{"formula": "tungsten molybdenum silicide (WMoSi4)", "sg": "P4/nmm, No. 129", "xc": "r²SCAN-L", "near-Fermi-level density of states (DOS, window half-width ≈ 0.4 eV) [states/eV per atom]": 0.107}
{"formula": "Sn3Ge2Se10", "sg": "P-3m1, No. 164", "xc": "DFT (LDA)", "near-Fermi-level density of states (DOS, window half-width ≈ 0.4 eV) [states/eV per atom]": 0.364}
{"formula": "PdAg intermetallic", "sg": "Fddd, No. 70", "xc": "r²SCAN+D3(BJ)", "near-Fermi-level density of states (DOS, window half-width ≈ 0.4 eV) [states/eV per atom]": 0.431}
{"formula": "Ti3C2P", "sg": "P63/mmc, No. 194", "xc": "revTPSS", "near-Fermi-level density of states (DOS, window half-width ≈ 0.4 eV) [states/eV per atom]": 0.379}
{"formula": "yttrium scandium aluminum germanide (YScAl2Ge2)", "sg": "Pm, No. 6", "xc": "DFT (LDA)", "near-Fermi-level density of states (DOS, window half-width ≈ 0.4 eV) [states/eV per atom]": 0.326}
{"formula": "TiCu2Pd intermetallic", "sg": "P4/mmm, No. 123", "xc": "DFT-r2SCAN", "near-Fermi-level density of states (DOS, window half-width ≈ 0.4 eV) [states/eV per atom]": 0.937, "DOS spin polarization near EF [%]": 35.11, "ω_max(Γ) of the simulation cell [cm-1]": 247.1, "maximum local spin moment [Bohr magnetons]": 0.983}
{"formula": "Hf2ZrGa3Al6 intermetallic", "sg": "Fmmm, No. 69", "case": "pressure: 6 GPa", "xc": "rMS-RPBEl", "near-Fermi-level density of states (DOS, window half-width ≈ 0.4 eV) [states/eV per atom]": 0.303}
{"formula": "lanthanum yttrium bismuth antimonide (La4Y4Bi3Sb)", "sg": "I4mm, No. 107", "xc": "DFT-PBEsol", "near-Fermi-level density of states (DOS, window half-width ≈ 0.4 eV) [states/eV per atom]": 1.116, "ω_max(Γ) of the simulation cell [cm-1]": 174.5, "excess enthalpy over a mechanical mixture of P4/nmm LaYBi and P4/nmm LaYSb [meV per atom]": 1.169}
{"formula": "zirconium aluminum gallium nitride (Zr6AlGa2N3)", "sg": "C2/m, No. 12", "xc": "DFT-r2SCAN", "near-Fermi-level density of states (DOS, window half-width ≈ 0.4 eV) [states/eV per atom]": 0.355}
{"formula": "VMo2P3", "sg": "R32", "xc": "DFT-PBEsol", "near-Fermi-level density of states (DOS, window half-width ≈ 0.4 eV) [states/eV per atom]": 0.506, "Hill shear modulus [GPa]": 135.1, "VRH-averaged elastic modulus E [GPa]": 336.6, "ω_max(Γ) of the simulation cell [cm-1]": 417.6, "excess enthalpy over a mechanical mixture of P-6m2 MoP and P-6m2 VP [meV per atom]": -6.682, "Voigt-Reuss-Hill Poisson ratio ν_VRH": 0.246}
{"formula": "CrWPt10 intermetallic", "sg": "I4/mmm, No. 139", "xc": "DFT-PBEsol", "near-Fermi-level density of states (DOS, window half-width ≈ 0.4 eV) [states/eV per atom]": 1.102, "DOS spin polarization near EF [%]": 1.51, "Hill shear modulus [GPa]": 99.71, "VRH-averaged elastic modulus E [GPa]": 268.0, "ω_max(Γ) of the simulation cell [cm-1]": 265.7, "maximum local spin moment [Bohr magnetons]": 1.183}
{"formula": "Ca2Ir2GaSi", "sg": "P4mm", "xc": "r²SCAN+rVV10", "near-Fermi-level density of states (DOS, window half-width ≈ 0.4 eV) [states/eV per atom]": 0.390}
{"formula": "Mg4Au4Cd3Ga intermetallic", "sg": "P-43m, No. 215", "xc": "rev-vdW-DF2", "remark": "doubtful", "near-Fermi-level density of states (DOS, window half-width ≈ 0.4 eV) [states/eV per atom]": 0.434}
{"formula": "lanthanum cobalt silicide (LaCoSi)", "sg": "P4/nmm, No. 129", "xc": "DFT-PBEsol", "near-Fermi-level density of states (DOS, window half-width ≈ 0.4 eV) [states/eV per atom]": 0.688, "DOS spin polarization near EF [%]": 12.38, "maximum local spin moment [Bohr magnetons]": 0.298}
{"formula": "Ca2Pd4SiGeAs2", "sg": "Amm2, No. 38", "xc": "rVV10", "near-Fermi-level density of states (DOS, window half-width ≈ 0.4 eV) [states/eV per atom]": 0.475}
{"formula": "Cu4Ge2SeSTe4", "sg": "Cm, No. 8", "xc": "DFT-HSE06", "near-Fermi-level density of states (DOS, window half-width ≈ 0.4 eV) [states/eV per atom]": 0.162, "excess enthalpy over a mechanical mixture of Imm2 Cu2GeSeTe2 and Imm2 Cu2GeSTe2 [meV per atom]": 1.345}
{"formula": "NiPtPd8Bi2 intermetallic", "sg": "C2/m, No. 12", "xc": "DFT-r2SCAN", "near-Fermi-level density of states (DOS, window half-width ≈ 0.4 eV) [states/eV per atom]": 0.825}
{"formula": "Y6Ru4AgAu", "sg": "I4/mmm", "xc": "r²SCAN+SOC", "near-Fermi-level density of states (DOS, window half-width ≈ 0.4 eV) [states/eV per atom]": 0.489, "excess enthalpy over a mechanical mixture of P4/mmm Y3Ru2Au and P4/mmm Y3Ru2Ag [meV per atom]": -0.852}
{"formula": "TiIr2Sn intermetallic", "sg": "I4/mmm, No. 139", "xc": "r²SCAN+SOC", "near-Fermi-level density of states (DOS, window half-width ≈ 0.4 eV) [states/eV per atom]": 0.335}
{"formula": "ScAgAl intermetallic", "sg": "Amm2, No. 38", "xc": "r²SCAN+SOC", "near-Fermi-level density of states (DOS, window half-width ≈ 0.4 eV) [states/eV per atom]": 0.628}
{"formula": "LaGaAl intermetallic", "sg": "Amm2, No. 38", "xc": "DFT-HSE06", "near-Fermi-level density of states (DOS, window half-width ≈ 0.4 eV) [states/eV per atom]": 0.445}
{"formula": "LaAgMgIn4", "sg": "P4/mmm", "xc": "DFT-r2SCAN", "near-Fermi-level density of states (DOS, window half-width ≈ 0.4 eV) [states/eV per atom]": 0.390, "ω_max(Γ) of the simulation cell [cm-1]": 199.3, "excess enthalpy over a mechanical mixture of P4/mmm LaAgIn5 and P4/mmm LaAgMg5 [meV per atom]": -49.56}
{"formula": "MgAgS2O6", "sg": "C2/m", "xc": "DFT-r2SCAN", "near-Fermi-level density of states (DOS, window half-width ≈ 0.4 eV) [states/eV per atom]": 0.251, "ω_max(Γ) of the simulation cell [cm-1]": 1116}
{"formula": "HfZr2Rh6Ga3 intermetallic", "sg": "Immm, No. 71", "case": "pressure: 7.5 GPa", "xc": "optB88-vdW", "near-Fermi-level density of states (DOS, window half-width ≈ 0.4 eV) [states/eV per atom]": 0.300}